Q: What does r2SCAN give for TiNi3 on Ge(110)?
A: The interfacial energy is 0.90 J m⁻².